At the HSE06 ΔSCF level, an In atom (bonded to 5 O at 2.01 to 2.35 Å; 6.2 Å into the amorphous InGa3Zn2O8 from the interface) in a stack of amorphous Al2O3 on amorphous InGa3Zn2O8 (remark: atoms' shifts narrowly missed their lab check; one small model of the interface) shows an In 3d binding energy shift relative to the average inside the amorphous InGa3Zn2O8 of -0.07 eV.
At the r2SCAN ΔSCF level, an In atom (neighbours O at 2.01, 2.11, 2.15, 2.19 and 2.37 Å; nearest metal Ga at 3.00 Å; 2.38 Å from the defect) at an O vacancy (charge +2; the missing O was bonded to 1 In, 1 Ga and 2 Zn; nearest metals Ga at 2.2 Å, In at 2.4 Å, Zn at 2.7 Å, Zn at 2.9 Å and Ga at 3.3 Å) in amorphous phase of InGaZnO4 (270 K/ps quench) (remark: not checked against measurements; a learned potential made the glass; without the cell's charged background, about 0.2 eV higher per unit of positive charge) shows an In 3d core-level shift (CLS) from the mean In binding energy in the pristine film of 0.85 eV.
According to r2SCAN ΔSCF, an In atom (with a share of the trapped electrons; neighbours O at 2.12, 2.13, 2.13 and 2.14 Å; nearest metal In at 2.89 Å; 2.88 Å from the defect) at interstitial H (charge -1; as a hydroxyl; nearest metals Zn at 2.4 Å, Zn at 2.4 Å, Ga at 2.5 Å, Zn at 2.6 Å and Ga at 2.8 Å) in a-InGaZnO (In:Ga:Zn = 4:2:3) (remark: not checked against measurements; a learned potential made the glass; it may ionize in a larger cell; metals trap two of the electrons, and in HSE06 such forms are almost never as stable as charge +1; without the cell's charged background, about 0.2 eV higher per unit of positive charge) has an In 3d core-level shift (CLS) from the mean In binding energy in the pristine film of -0.46 eV.
According to LAK ΔSCF on r2SCAN geometries, an In atom (with a share of the trapped electrons; neighbours O at 2.17, 2.21, 2.25 and 2.26 Å; nearest metal Ga at 2.75 Å; 1.69 Å from the defect) at an O vacancy (charge 0; the missing O was bonded to 1 In, 1 Ga and 1 Zn; nearest metals Ga at 1.5 Å, In at 1.7 Å, Zn at 2.0 Å, Ga at 3.1 Å and Zn at 3.5 Å) in a-InGaZnO (In:Ga:Zn = 2:1:1) (remark: not checked against measurements; a learned potential made the glass) has an In 3d core-level shift (CLS) from the mean In binding energy in the pristine film of 0.06 eV.
According to LAK ΔSCF on r2SCAN geometries, an In atom (with a share of the trapped electrons; neighbours O at 2.16, 2.23, 2.33 and 2.64 Å; nearest metal In at 3.03 Å; 3.27 Å from the defect) at an O vacancy holding one H (charge -1; as H on metal; the missing O was bonded to 2 In and 1 Ga; nearest metals Ga at 2.0 Å, In at 2.7 Å, In at 3.0 Å, In at 3.1 Å and In at 3.4 Å) in a-InGaZnO (In:Ga:Zn = 10:1:1) (remark: not checked against measurements; a learned potential made the glass; it may ionize in a larger cell; metals trap two of the electrons, and in HSE06 such forms are almost never as stable as charge +1; includes a lasting rearrangement of the glass; without the cell's charged background, about 0.2 eV higher per unit of positive charge) has an In 3d core-level shift (CLS) from the mean In binding energy in the pristine film of -0.50 eV.
According to r2SCAN ΔSCF, an In atom (neighbours O at 2.12, 2.13, 2.19, 2.31 and 2.59 Å; H at 1.82 Å; nearest metal In at 3.19 Å; 1.82 Å from the defect) at an O vacancy holding two H (charge 0; as two H on metals; the missing O was bonded to 4 In; nearest metals In at 2.1 Å, In at 2.2 Å, In at 2.7 Å, In at 3.0 Å and In at 3.5 Å) in amorphous indium-zinc oxide (2:1 In:Zn) (remark: not checked against measurements; a learned potential made the glass; the structure isn't a minimum in HSE06) has an In 3d core-level shift (CLS) from the mean In binding energy in the pristine film of 0.14 eV.
According to r2SCAN ΔSCF, an In atom (with a share of the trapped electrons; neighbours O at 2.13, 2.18, 2.20 and 2.26 Å; nearest metal Ga at 2.65 Å; 4.54 Å from the defect) at interstitial H (charge -1; as a hydroxyl; nearest metals Ga at 2.4 Å, In at 2.4 Å, Ga at 2.6 Å, Ga at 2.7 Å and Ga at 3.3 Å) in a-InGaZnO (In:Ga:Zn = 1:4:1) (remark: not checked against measurements; a learned potential made the glass; metals trap two of the electrons, and in HSE06 such forms are almost never as stable as charge +1; includes a lasting rearrangement of the glass; without the cell's charged background, about 0.2 eV higher per unit of positive charge) has an In 3d core-level shift (CLS) from the mean In binding energy in the pristine film of -0.58 eV.
According to LAK ΔSCF on r2SCAN geometries, a metal with a share of the trapped electrons at an O vacancy (charge 0) in a-InGaZnO (In:Ga:Zn = 3:1:2) (remark: not checked against measurements; a learned potential made the glass; some sites may ionize in a larger cell; some sites include a lasting rearrangement of the glass) has an In 3d core-level shift (CLS) averaged over 21 In sites and referenced to the mean In binding energy in the defect-free film of -0.39 eV, a minimum In 3d core-level shift (CLS) across 21 In sites, referenced to the mean In binding energy in the defect-free film of -0.81 eV, a ΔBE(In 3d) relative to the In mean in the defect-free film (max of 21 In sites) of 0.05 eV, a 1σ spread of the In 3d core-level binding-energy shift over 21 sites where that atom is In of 0.23 eV, a site-averaged In 3d CLS in 3-fold oxygen coordination (5 sites, site BE minus mean In BE in the defect-free film) of -0.42 eV and a site-averaged In 3d CLS in 4-fold oxygen coordination (9 sites, site BE minus mean In BE in the defect-free film) of -0.38 eV.
At the r2SCAN ΔSCF level, an In atom (neighbours O at 2.01, 2.12, 2.17 and 2.59 Å; H at 1.69 Å; nearest metal Ga at 3.07 Å; 1.7 Å from the defect) at an O vacancy holding two H (charge 0; as two H on metals; the missing O was bonded to 2 In and 1 Ga; nearest metals In at 1.8 Å, Ga at 1.8 Å, In at 2.3 Å, Ga at 3.1 Å and Ga at 3.2 Å) in a-InGaZnO (In:Ga:Zn = 1:3:2) (remark: not checked against measurements; a learned potential made the glass) shows an In 3d core-level shift (CLS) from the mean In binding energy in the pristine film of 0.22 eV.
According to r2SCAN ΔSCF, an In atom (with a share of the trapped electrons; neighbours O at 2.16, 2.18, 2.23 and 2.32 Å; nearest metal In at 2.94 Å; 2.05 Å from the defect) at an O vacancy (charge 0; the missing O was bonded to 4 In; nearest metals In at 1.7 Å, In at 2.1 Å, In at 2.5 Å, In at 2.6 Å and Ga at 3.8 Å) in amorphous indium-gallium oxide (1:1 In:Ga) (remark: not checked against measurements; a learned potential made the glass; includes a lasting rearrangement of the glass) has an In 3d core-level shift (CLS) from the mean In binding energy in the pristine film of -0.45 eV.
At the PBEsol ΔSCF on r2SCAN geometries level, As at the In position (AsIn) in zinc-blende indium(III) phosphide [F-43m] (charge 0, atom: In with 4 P at 2.55 to 2.57 Å, 4.2 Å from the defect) (remark: such values missed their lab check, which had only other elements; one k-point can split like atoms by about 0.3 eV) shows a ΔE_B(In 3d) relative to the perfect crystal of 0.02 eV.
At the HSE06 ΔSCF on r2SCAN geometries level, an In monovacancy (VIn) in bixbyite indium(III) oxide [Ia-3] (charge -3, on the In site with 6 O at 2.18 Å, atom: In with 6 O at 2.08 to 2.31 Å, 3.3 Å from the defect) (remark: such values missed their lab check, which had only other elements) shows an indium 3d core-electron binding energy minus its value at the same site in the defect-free lattice of -1.29 eV and an In 3d XPS chemical shift vs. the mean of all indium sites in the defect-free crystal of -1.28 eV.
At the HSE06 ΔSCF on r2SCAN geometries level, an In atom (with a share of the trapped electrons; neighbours O at 2.11, 2.16, 2.26 and 2.28 Å; nearest metal In at 2.72 Å; 4.43 Å from the defect) at interstitial H (charge -1; as a hydroxyl; nearest metals Ga at 2.3 Å, In at 2.5 Å, In at 2.5 Å, In at 2.8 Å and Ga at 2.9 Å) in a-InGaZnO (In:Ga:Zn = 3:1:1) (remark: not checked against measurements; a learned potential made the glass; it may ionize in a larger cell; metals trap two of the electrons, and in HSE06 such forms are almost never as stable as charge +1; includes a lasting rearrangement of the glass; without the cell's charged background, about 0.2 eV higher per unit of positive charge) shows an In 3d core-level shift (CLS) from the mean In binding energy in the pristine film of -0.52 eV.
At the r2SCAN ΔSCF level, an In atom (neighbours O at 2.08, 2.09, 2.23 and 2.37 Å; H at 1.73 Å; nearest metal Zn at 2.87 Å; 1.73 Å from the defect) at an O vacancy holding two H (charge 0; as two H on metals; the missing O was bonded to 1 In and 3 Zn; nearest metals Zn at 1.8 Å, In at 2.1 Å, Zn at 2.1 Å, Zn at 2.6 Å and Zn at 3.5 Å) in amorphous In-Ga-Zn oxide (In:Ga:Zn = 1:1:2) (remark: not checked against measurements; a learned potential made the glass) shows an In 3d core-level shift (CLS) from the mean In binding energy in the pristine film of 0.14 eV.
According to HSE06 ΔSCF, an In atom (bonded to 4 O at 2.04 to 2.12 Å; 3.6 Å from the defect's centre; 4.9 Å into the amorphous In3GaZn2O8 from the interface) at an O vacancy with added 2 H (charge +3; spin moment 1 μB; 1.9 Å into the amorphous In3GaZn2O8 from the interface) in a stack of Al2O3 on In3GaZn2O8 (both amorphous) (remark: atoms' shifts narrowly missed their lab check; one small model of the interface; the mean of any spin-split line; includes a wider rearrangement of the stack; the passivant doesn't stay bonded at the defect) has an In 3d binding energy shift relative to the average inside the defect-free amorphous In3GaZn2O8 of 1.24 eV.
According to r2SCAN ΔSCF on HSE06 geometries, an In atom (bonded to 3 As at 2.67 to 2.72 Å and 1 In at 3.08 Å; 2.2 Å from the defect's centre; 6.1 Å into the In0.5Ga0.5As from the interface) at an As vacancy (charge +1; 4.8 Å into the In0.5Ga0.5As from the interface) in a stack of Al2O3 on In0.5Ga0.5As(001) (cation-term.) (remark: atoms' shifts narrowly missed their lab check; one small model of the interface; the alloy is an ordered stand-in) has an In 3d binding energy shift referenced to the average in the interior of defect-free In0.5Ga0.5As of 0.18 eV.